Computed values

| Compound | System | Theory | Remark | Result |
|---|---|---|---|---|
| α-cristobalite SiO2(101) with 4.9 single Si-OH groups per nm² | etch step (*O)SiF3 + H2O(g) → *OH + SiF3(OH)(g) (H2O breaking the last Si-O back bond; once the site has reacted with 2 HF), lateral cell area of 1.63 nm² | r²SCAN+rVV10 | this method missed its lab check on barriers | ΔE‡ relative to the adsorbed state 1.34 eV; transition-state energy relative to the separated reactants 0.64 eV; reverse barrier from the adsorbed products 0.97 eV |
| otherwise H-saturated Si(001)(2×1) | reaction AsH3(g) → AsH2* + H* (dissociative adsorption) at the two atoms of one dimer (bare Si and bare Si), 2.36 nm² slab cell | RPBE//r²SCAN+rVV10 | r2SCAN+rVV10 missed its lab check on barriers | transition-state energy relative to the adsorbed state 0.45 eV; transition-state energy relative to the separated reactants 0.14 eV; activation energy for the back reaction 2.16 eV |
| otherwise H-terminated Si(001)-(2×1) with rebonded SB steps | reaction CH3* + H* → CH4(g) (recombinative desorption) at two neighbouring rebonded atoms at a step's foot (Ge-CH3 and Ge-H), 4.73 nm² slab cell | HSE06-D3(BJ)//r²SCAN+rVV10 with a CCSD(T) cluster correction | r2SCAN+rVV10 missed its lab check on barriers; a state with two lone dangling bonds may have a lower, spin-polarized form | activation energy Ea 2.80 eV |